formula & space group & system & experiment & method & remark & result \\
\hline
rutile (titania) & - & (100)-oriented surface, thickness t = 13.9 Å & TiO2 (rutile, P42/mnm): electron affinity 4 eV (single crystal, derived from Au barrier height, assuming effective mass 9 m0, Au Schottky barrier) & HSE06 & - & electron affinity (EA) 4.93 eV \\
cubic CsRbMnHgF$_6$ & #216 & - & - & r2SCAN & doubtful: it includes the strain energy of another functional's geometry & enthalpy of mixing ΔH$_{mix}$ from the Fm-3m end members Rb$_2$MnHgF$_6$ and Cs$_2$MnHgF$_6$ 1.650 meV/atom \\